Computed values

Formula  Space group  Case  Method  Result
PtYbGe  No. 62  (001) face, thickness t = 3.7 Å  DFT-PBEsol  work function 2.93 eV
ZnPd5  No. 189  (10-10) face, thickness t = 4.1 Å  DFT (LDA)  density of states within about 0.2 eV of the Fermi level 1.770 states/eV per atom
V2Ti3CN4  No. 107  neutral vanadium-site vacancy (next to 6 N), 50-atom supercell, elemental reference states  PET-MAD-S 1.6 (machine-learned potential)  formation energy 1.42 eV
Nb5Te4  No. 87  (101) face, thickness t = 10.3 Å  SOGGA  density of states within about 0.2 eV of the Fermi level 0.597 states/eV per atom